{"formula": "a-SiCN:H with 39 at.% H (modeled as Si36N22C28H54)", "case": "one He atom, at one cell's bottleneck, centred 1.88 Å from the nearest atom of the undisturbed glass, closest contact He to H 2.17 Å", "xc": "rev-vdW-DF2 on r2SCAN+rVV10 geometries", "remark": "not checked against measurements; the glass is a bond-switching model", "permeation activation energy E_P (maximum along the most favorable pathway through the glass, measured from the free gas) [eV]": 0.13, "E_TS − E_min for diffusion (TS: highest point of the easiest path through the glass, min: lowest-energy site) [eV]": 0.17}